Simulation summary

Formula, Symmetry, System, Functional, Remark, Result
AlTi4N3 MAX phase, -, r2SCAN-relaxed structure, HSE06 + Boltzmann transport with a constant relaxation time, the same calculation in r2SCAN missed its lab check on Hall coefficients for a constant mean free path; a component's sign depends on the scattering that is assumed, "ordinary RH (B ∥ a, B → 0, 295 K) -15.9 ×10⁻¹⁰ m³/C; weak-field ordinary Hall constant at 295 K for a c-axis field (positive if hole-like) -4.17 ×10⁻¹⁰ m³/C; low-field ordinary Hall constant at 295 K, averaged over field directions (positive if hole-like) -12.0 ×10⁻¹⁰ m³/C"
Ru3Sn7, Im-3m, r2SCAN structure, r²SCAN + SOC + Boltzmann transport with a constant mean free path, the same calculation in r2SCAN missed its lab check, "ordinary RH (295 K, B → 0) 10.9 ×10⁻¹⁰ m³/C"
Lu3Pt4, "R-3, rhombohedral", r2SCAN-relaxed structure, LAK + Boltzmann transport with a constant mean free path, the same calculation in r2SCAN missed its lab check; the mean Hall coefficient's sign depends on the scattering that is assumed, "ordinary RH (B ∥ a, B → 0, 295 K) 2.75 ×10⁻¹⁰ m³/C; weak-field ordinary Hall constant at 295 K for a c-axis field (positive if hole-like) -2.29 ×10⁻¹⁰ m³/C; low-field ordinary Hall constant at 295 K, averaged over field directions (positive if hole-like) 1.07 ×10⁻¹⁰ m³/C"
LaPt5, "P6/mmm, hexagonal", r2SCAN-relaxed structure, r²SCAN + SOC + Boltzmann transport with a constant mean free path, the same calculation in r2SCAN missed its lab check; so anisotropic that a polycrystal's value can lie far from the mean, "ordinary RH (B ∥ a, B → 0, 295 K) 1.67 ×10⁻¹⁰ m³/C; weak-field ordinary Hall constant at 295 K for a c-axis field (positive if hole-like) 5.54 ×10⁻¹⁰ m³/C; low-field ordinary Hall constant at 295 K, averaged over field directions (positive if hole-like) 2.96 ×10⁻¹⁰ m³/C"
Sr2Rh5B4, "Fmmm, orthorhombic", "structure optimized with r2SCAN, axes chosen so that c > b > a", r²SCAN + SOC + Boltzmann transport with a constant relaxation time, the same calculation in r2SCAN missed its lab check on Hall coefficients for a constant mean free path, "ordinary RH (B ∥ a, B → 0, 295 K) 3.83 ×10⁻¹⁰ m³/C; weak-field ordinary Hall coefficient at 295 K with the magnetic field along the b axis 7.56 ×10⁻¹⁰ m³/C; weak-field ordinary Hall constant at 295 K for a c-axis field (positive if hole-like) 6.97 ×10⁻¹⁰ m³/C; low-field ordinary Hall constant at 295 K, averaged over field directions (positive if hole-like) 6.12 ×10⁻¹⁰ m³/C"
Nb3Te, "Pm-3n, cubic", r2SCAN-relaxed structure, r²SCAN + SOC + Boltzmann transport with a constant mean free path, the same calculation in r2SCAN missed its lab check, "ordinary RH (295 K, B → 0) -2.87 ×10⁻¹⁰ m³/C"
PdTl2, "I4/mcm, tetragonal", r2SCAN-relaxed structure, r²SCAN + SOC + Boltzmann transport with a constant mean free path, the same calculation in r2SCAN missed its lab check; the mean Hall coefficient's sign depends on the scattering that is assumed, "ordinary RH (B ∥ a, B → 0, 295 K) -1.52 ×10⁻¹⁰ m³/C; weak-field ordinary Hall constant at 295 K for a c-axis field (positive if hole-like) -1.69 ×10⁻¹⁰ m³/C; low-field ordinary Hall constant at 295 K, averaged over field directions (positive if hole-like) -1.57 ×10⁻¹⁰ m³/C"
orthorhombic Pd2Sn, -, "r²SCAN meta-GGA geometry, axes labelled c, a, b from longest to shortest", r²SCAN + Boltzmann transport with a constant relaxation time, this method missed its lab check on Hall coefficients for a constant mean free path; a component's sign depends on the scattering that is assumed, "ordinary RH (B ∥ a, B → 0, 295 K) 0.741 ×10⁻¹⁰ m³/C; weak-field ordinary Hall coefficient at 295 K with the magnetic field along the b axis -3.04 ×10⁻¹⁰ m³/C; weak-field ordinary Hall constant at 295 K for a c-axis field (positive if hole-like) 1.84 ×10⁻¹⁰ m³/C; low-field ordinary Hall constant at 295 K, averaged over field directions (positive if hole-like) -0.153 ×10⁻¹⁰ m³/C"
LaI2, "I4/mmm, tetragonal", r2SCAN-relaxed structure, r²SCAN + Boltzmann transport with a constant relaxation time, "this method missed its lab check on Hall coefficients for a constant mean free path; without dispersion, so weakly bound layers or chains may lie too far apart; the mean Hall coefficient's sign depends on the scattering that is assumed; so anisotropic that a polycrystal's value can lie far from the mean; numerically unsure, as it hardly conducts in one direction", "ordinary RH (B ∥ a, B → 0, 295 K) -5.02 ×10⁻¹⁰ m³/C; weak-field ordinary Hall constant at 295 K for a c-axis field (positive if hole-like) 6.75 ×10⁻¹⁰ m³/C; low-field ordinary Hall constant at 295 K, averaged over field directions (positive if hole-like) -1.10 ×10⁻¹⁰ m³/C"
Ba3Al2Sn2, "Immm, orthorhombic", "structure optimized with r2SCAN, axes chosen so that c > b > a", r²SCAN + Boltzmann transport with a constant relaxation time, this method missed its lab check on Hall coefficients for a constant mean free path; the mean Hall coefficient's sign depends on the scattering that is assumed; so anisotropic that a polycrystal's value can lie far from the mean, "ordinary RH (B ∥ a, B → 0, 295 K) 26.9 ×10⁻¹⁰ m³/C; weak-field ordinary Hall coefficient at 295 K with the magnetic field along the b axis -13.2 ×10⁻¹⁰ m³/C; weak-field ordinary Hall constant at 295 K for a c-axis field (positive if hole-like) 6.51 ×10⁻¹⁰ m³/C; low-field ordinary Hall constant at 295 K, averaged over field directions (positive if hole-like) 6.72 ×10⁻¹⁰ m³/C"
Sc2Ru12P7, "P-6, hexagonal", r2SCAN-relaxed structure, HSE06 + Boltzmann transport with a constant relaxation time, the same calculation in r2SCAN missed its lab check on Hall coefficients for a constant mean free path; so anisotropic that a polycrystal's value can lie far from the mean, "ordinary RH (B ∥ a, B → 0, 295 K) 2.20 ×10⁻¹⁰ m³/C; weak-field ordinary Hall constant at 295 K for a c-axis field (positive if hole-like) 10.4 ×10⁻¹⁰ m³/C; low-field ordinary Hall constant at 295 K, averaged over field directions (positive if hole-like) 4.93 ×10⁻¹⁰ m³/C"
tetragonal PdO, -, r2SCAN-relaxed structure, r²SCAN + SOC + Boltzmann transport with a constant mean free path, "the same calculation in r2SCAN missed its lab check; it has a gap, or nearly one, in some functional, so may be no metal; the mean Hall coefficient's sign depends on the scattering that is assumed", "ordinary RH (B ∥ a, B → 0, 295 K) -6.48 ×10⁻¹⁰ m³/C; weak-field ordinary Hall constant at 295 K for a c-axis field (positive if hole-like) 18.0 ×10⁻¹⁰ m³/C; low-field ordinary Hall constant at 295 K, averaged over field directions (positive if hole-like) 1.68 ×10⁻¹⁰ m³/C"
La3HfBi5, P63/mcm, r2SCAN structure, r²SCAN + SOC + Boltzmann transport with a constant relaxation time, "the same calculation in r2SCAN missed its lab check on Hall coefficients for a constant mean free path; without dispersion, so weakly bound layers or chains may lie too far apart; so anisotropic that a polycrystal's value can lie far from the mean", "ordinary RH (B ∥ a, B → 0, 295 K) 5.65 ×10⁻¹⁰ m³/C; weak-field ordinary Hall constant at 295 K for a c-axis field (positive if hole-like) 42.3 ×10⁻¹⁰ m³/C; low-field ordinary Hall constant at 295 K, averaged over field directions (positive if hole-like) 17.9 ×10⁻¹⁰ m³/C"
ZrP, Fm-3m, r2SCAN structure, PBEsol + Boltzmann transport with a constant mean free path, the same calculation in r2SCAN missed its lab check, "ordinary RH (295 K, B → 0) -1.81 ×10⁻¹⁰ m³/C"
LaRhSi, "P2_13, cubic", r2SCAN-relaxed structure, HSE06 + Boltzmann transport with a constant relaxation time, the same calculation in r2SCAN missed its lab check on Hall coefficients for a constant mean free path, "ordinary RH (295 K, B → 0) 10.3 ×10⁻¹⁰ m³/C"
AuGa, Pnma, "r2SCAN structure, axes b < a < c", r²SCAN + SOC + Boltzmann transport with a constant relaxation time, the same calculation in r2SCAN missed its lab check on Hall coefficients for a constant mean free path; so anisotropic that a polycrystal's value can lie far from the mean, "ordinary RH (B ∥ a, B → 0, 295 K) 0.326 ×10⁻¹⁰ m³/C; weak-field ordinary Hall coefficient at 295 K with the magnetic field along the b axis -1.27 ×10⁻¹⁰ m³/C; weak-field ordinary Hall constant at 295 K for a c-axis field (positive if hole-like) -0.232 ×10⁻¹⁰ m³/C; low-field ordinary Hall constant at 295 K, averaged over field directions (positive if hole-like) -0.393 ×10⁻¹⁰ m³/C"
Ba2Cu3P4, "Ibam, orthorhombic", "r²SCAN geometry, c < a < b setting", HSE06 + Boltzmann transport with a constant mean free path, the same calculation in r2SCAN missed its lab check, "ordinary RH (B ∥ a, B → 0, 295 K) 8.05 ×10⁻¹⁰ m³/C; weak-field ordinary Hall coefficient at 295 K with the magnetic field along the b axis 9.90 ×10⁻¹⁰ m³/C; weak-field ordinary Hall constant at 295 K for a c-axis field (positive if hole-like) 11.7 ×10⁻¹⁰ m³/C; low-field ordinary Hall constant at 295 K, averaged over field directions (positive if hole-like) 9.88 ×10⁻¹⁰ m³/C"
La2PI2, "P-3m1, trigonal", r2SCAN-relaxed structure, LAK + Boltzmann transport with a constant mean free path, "the same calculation in r2SCAN missed its lab check; without dispersion, so weakly bound layers or chains may lie too far apart; so anisotropic that a polycrystal's value can lie far from the mean; numerically unsure, as it hardly conducts in one direction", "ordinary RH (B ∥ a, B → 0, 295 K) -5.34 ×10⁻¹⁰ m³/C; weak-field ordinary Hall constant at 295 K for a c-axis field (positive if hole-like) -10.2 ×10⁻¹⁰ m³/C; low-field ordinary Hall constant at 295 K, averaged over field directions (positive if hole-like) -6.94 ×10⁻¹⁰ m³/C"
L12 NbIr3, -, r2SCAN-relaxed structure, LAK + Boltzmann transport with a constant mean free path, the same calculation in r2SCAN missed its lab check, "ordinary RH (295 K, B → 0) 0.444 ×10⁻¹⁰ m³/C"
TiCu2P, "I4_1/amd, tetragonal", r2SCAN-relaxed structure, PBEsol + Boltzmann transport with a constant mean free path, the same calculation in r2SCAN missed its lab check; the mean Hall coefficient's sign depends on the scattering that is assumed, "ordinary RH (B ∥ a, B → 0, 295 K) -0.007 ×10⁻¹⁰ m³/C; weak-field ordinary Hall constant at 295 K for a c-axis field (positive if hole-like) -4.06 ×10⁻¹⁰ m³/C; low-field ordinary Hall constant at 295 K, averaged over field directions (positive if hole-like) -1.36 ×10⁻¹⁰ m³/C"
LaNiPO, P4/nmm, r2SCAN structure, LAK + Boltzmann transport with a constant mean free path, "the same calculation in r2SCAN missed its lab check; a component's sign depends on the scattering that is assumed; so anisotropic that a polycrystal's value can lie far from the mean; numerically unsure, as it hardly conducts in one direction", "ordinary RH (B ∥ a, B → 0, 295 K) 0.020 ×10⁻¹⁰ m³/C; weak-field ordinary Hall constant at 295 K for a c-axis field (positive if hole-like) -0.964 ×10⁻¹⁰ m³/C; low-field ordinary Hall constant at 295 K, averaged over field directions (positive if hole-like) -0.308 ×10⁻¹⁰ m³/C"
Pt2Mo-type VNi2, Immm, "r2SCAN structure, axes a < b < c", HSE06 + Boltzmann transport with a constant relaxation time, the same calculation in r2SCAN missed its lab check on Hall coefficients for a constant mean free path; a component's sign depends on the scattering that is assumed; so anisotropic that a polycrystal's value can lie far from the mean, "ordinary RH (B ∥ a, B → 0, 295 K) 0.919 ×10⁻¹⁰ m³/C; weak-field ordinary Hall coefficient at 295 K with the magnetic field along the b axis -0.624 ×10⁻¹⁰ m³/C; weak-field ordinary Hall constant at 295 K for a c-axis field (positive if hole-like) 0.614 ×10⁻¹⁰ m³/C; low-field ordinary Hall constant at 295 K, averaged over field directions (positive if hole-like) 0.303 ×10⁻¹⁰ m³/C"
LaPt2Ge2, "P2_1/c, monoclinic", "crystal structure from r²SCAN, cell edges b, c, a in order of increasing length", LAK + Boltzmann transport with a constant mean free path, the same calculation in r2SCAN missed its lab check; so anisotropic that a polycrystal's value can lie far from the mean, "low-field ordinary Hall constant at 295 K, averaged over field directions (positive if hole-like) 0.377 ×10⁻¹⁰ m³/C"
SrCu2Sn2, C2/m, "r2SCAN structure, axes b < c < a", r²SCAN + SOC + Boltzmann transport with a constant mean free path, the same calculation in r2SCAN missed its lab check, "low-field ordinary Hall constant at 295 K, averaged over field directions (positive if hole-like) 2.18 ×10⁻¹⁰ m³/C"